Computed values

## BaPd3Zn9 (space group C2/m, No. 12)
DFT (r2SCAN) results
calculated band gap: 0.00 eV